First-principles data

In experiments on MgTi2O5 (Cmcm), the Young's modulus is 250 GPa (298 K).
Task: estimate the r²SCAN+rVV10 result for karrooite (MgTi2O5) (Cmcm).
Answer: shear elastic modulus 79 GPa and E 208 GPa

Q: What does Boltzmann equation in r²SCAN, with Mg's mass set to 50.9 give for Mg2VO3 (P-3m1) (temperature: 300, mass of: Mg, mass: 50.9) (remark: without scattering by spins)?
A: The directionally averaged κL at room temperature from the r2SCAN phonon BTE with one element's mass altered is 22.20 W/(m K), the r2SCAN Boltzmann-transport lattice thermal conductivity κl along the best-conducting direction at room temperature after mass substitution on one element is 25.04 W/(m K), the r2SCAN BTE phonon thermal conductivity κph in the direction of poorest heat conduction at room temperature, with one element assigned a different mass is 20.78 W/(m K), the κ_lat anisotropy ratio (max/min) at room temperature from the r2SCAN phonon BTE with mass substitution on a single element is 1.20, the isotopically pure average lattice thermal conductivity at room temperature (r2SCAN, BTE, one element's mass changed) is 23.11 W/(m K) and the r2SCAN phonon thermal conductivity in the a direction at room temperature from Boltzmann transport theory with one element's mass artificially altered is 20.78 W/(m K).

Task: estimate the HSE06, on the structure from r²SCANh result for Ag2CdO4 (I41/amd).
Answer: electronic contribution to the relative permittivity at the HSE06 level 5.67

Q: What does r²SCAN give for BaPd5Sn3 (Cmcm)?
A: The volume per atom is 22 A^3/atom.